Computed values

Au4 Cu3 Ga2 in C2/m, no. 12; DFT (r2SCAN); interband ε2 (0.5 eV): 94; interband ε2 (0.75 eV): 36; interband ε2 (1 eV): 16; interband ε2 (1.25 eV): 10; interband ε2 (1.5 eV): 8.6; interband ε2 (2 eV): 8.9
NiCoSe6 in P-1; DFT (r2SCAN); formation energy: -0.14 eV/atom
Hf4 Rh5 Y1 in P4/mmm, no. 123; DFT (r2SCAN); elastic constant (C11): 185 GPa; elastic constant (C12): 165 GPa; elastic constant (C13): 113 GPa; elastic constant (C33): 277 GPa; elastic constant (C44): 40.8 GPa; elastic constant (C66): 55.6 GPa
Ga1 Si1 Zr2 in P21/m, no. 11; DFT (r2SCAN); states at the Fermi level per eV per atom of its element (Zr 4d): 0.68; states at the Fermi level per eV per atom of its element (Ga 4s): 0.005; states at the Fermi level per eV per atom of its element (Ga 4p): 0.092; states at the Fermi level per eV per atom of its element (Si 3p): 0.060
Pa1 Pu3 Rb3 S8 in R-3m, no. 166; hybrid DFT (HSE06); theoretical band gap: 1.62 eV
ScMnGe in Pnma; DFT (r2SCAN); electrons per atom (filled shells, Ge 4p): 3.6; band centre from the Fermi level (filled shells, Ge 4p): -2.97 eV
Eu1 Hf1 Na1 Nb1 O6 in F-43m, no. 216; DFT (r2SCAN); nearest neighbours (Nb–O): 1.98 Å; nearest neighbours (Hf–O): 2.06 Å; nearest neighbours (Eu–O): 2.85 Å; nearest neighbours (Na–O): 2.85 Å
Cr2 Li1 O6 Ta1 in R3, no. 146; r2SCAN+U; nearest neighbours (Ta–O): 1.92 Å; nearest neighbours (Cr–O): 1.96 Å; nearest neighbours (Li–O): 2.01 Å